Calculated properties

- YRh2Zn (space group Fm-3m): r2SCAN meta-GGA optical dielectric constant (real part, 633 nm) 0.23, imaginary dielectric function ε2(633 nm) 13
- YCo6Si6 (space group P6/mmm): r2SCAN meta-GGA mean Bader effective charge QB of Y 1.59 e, mean Bader effective charge QB of Co -0.40 e, mean Bader effective charge QB of Si 0.13 e
- Ra2LuMoO6 (space group Immm): r2SCAN+U conduction-band density-of-states effective mass 1.3 m_e, 300 K effective density of conduction-band states NC 3.6e+19 cm^-3, gap to the next-higher conduction band in the same spin channel 0.44 eV, hole effective mass mp* 3.8 m_e, DOS effective mass m*_DOS (holes) 4.8 m_e, 300 K effective density of valence-band states NV 2.6e+20 cm^-3
- MgVZn6 (space group P4/mmm, no. 123): r2SCAN meta-GGA bulk modulus 86 GPa
- Ca2NiPd3Ge4 (space group P-4m2, no. 115): r2SCAN meta-GGA elastic constant C11 139 GPa, elastic constant C12 58.7 GPa, elastic constant C13 95.6 GPa, elastic constant C33 139 GPa, elastic constant C44 33.8 GPa, elastic constant C66 22.7 GPa
- V12Si3As (space group Pmmm, no. 47): r2SCAN meta-GGA E_form -0.52 eV/atom
- Hf2Co2Al (space group Immm): r2SCAN meta-GGA Hf-site Vzz -4.33 ×10²¹ V/m², asymmetry parameter η of the Hf EFG tensor 0.26, magnitude of CQ(Hf) 353 MHz, frequency of the uppermost Hf NQR line 75.1 MHz, Co-site Vzz 4.66 ×10²¹ V/m², asymmetry parameter η of the Co EFG tensor 0.18
- Ba3WN4 (space group Pbca): r2SCAN meta-GGA average Bader volume of Ba 27.1 Å3, average Bader volume of W 12.5 Å3, average Bader volume of N 19.9 Å3